Computed values

| crystal | space group | system | theory | remark | surface energy [J/m²] |
|---|---|---|---|---|---|
| GaCrO3 | C2/c | (100) surface | r²SCAN+U | - | 1.3 |
| (120) β-trizinc diphosphate surface | - | - | r2SCAN meta-GGA | - | 0.7 |
| (01-1) Na3LiMo6Se8 surface | P-1 | - | r2SCAN meta-GGA | - | 0.4 |
| (110) Al3F11 surface | C2/m | - | r2SCAN meta-GGA | may be polar | 0.9 |
| (10-14) KGe2(AsO4)3 surface | R-3 | - | DFT (PBEsol) | - | 0.6 |
| (0001) Na2Hf6P3Te6 surface | P-31m | - | r²SCAN+rVV10 | - | 0.4 |
| (211) BeAl2GeAs4 surface | I-42m | - | r2SCAN meta-GGA | - | 0.9 |
| (210) Li8Al surface | I4/mmm | - | r2SCAN meta-GGA | - | 0.6 |
| (103) GdBe2Ge2 surface | I4/mmm | - | r2SCAN meta-GGA | - | 0.7 |
| (211) Ag2ZnSiS4 surface | I-4 | - | r²SCAN+rVV10 | - | 0.7 |
| (100) ordered Hf0.5Zr0.5C surface | I4_1/amd | - | r2SCAN meta-GGA | - | 1.8 |
| (11-24) Mg2Zn surface | P-3 | - | r2SCAN meta-GGA | - | 0.8 |
| (100) AgReO3 surface | Pn-3 | - | r2SCAN meta-GGA | - | 0.6 |
| (210) CdBeS2 surface | Pna2_1 | - | r2SCAN meta-GGA | - | 0.5 |
| WSiP3 | R3m | (0001) surface | r2SCAN meta-GGA | - | 0.0 |
| (10-10) Mo2GeC surface | P6_3/mmc | - | r2SCAN meta-GGA | - | 1.5 |